HSE predicts that C_P in Ta4CoP [P4/mcc] (sublattice concentration 1/4) has a density of states within about 0.4 eV of the Fermi level of 0.496 states/eV per atom.
r²SCAN gives the (010) surface of Ag3Zn2F8 [C2/m] (9.6 Å film) a density of states within about 0.2 eV of the Fermi level of 0.485 states/eV per atom.